With optB88-vdW, we obtain for Rb<sub>2</sub>K<sub>2</sub>Sr<sub>3</sub>CaBi<sub>4</sub> (No. 42) a calculated band gap of 0.72 eV.